| crystal | system | method | remark | log10 of the uptake selectivity for Cu(111) over HfO2 (ratio of rates) at 150 °C | log10 of the uptake selectivity for Cu(111) over HfO2 (ratio of rates) at 250 °C | log10 of the uptake selectivity for Cu(111) over HfO2 (ratio of rates) at 350 °C |
|---|---|---|---|---|---|---|
| pair of bare Cu(111) and, as its reference, amorphous HfO2 with 6.7 OH/nm² | initial uptake of methoxo(methyl)bis(methylcyclopentadienyl)hafnium after the inhibitor butylphosphonic acid (100 Pa; a layer with a one-molecule gap in each cell wherever it stays), precursor partial pressure 10 Pa | transition-state theory on rev-vdW-DF2//r²SCAN+rVV10 (no better than guessing on published processes) | this method missed its lab check on sticking probabilities; first steps on ideal surfaces, not a film's selectivity; one patch of a glass that a learned potential made; this approach missed its lab check on selectivity; uptake on Cu(111) may be too low; uptake on HfO2 is rough | -24.5 | -20.1 | -17.2 |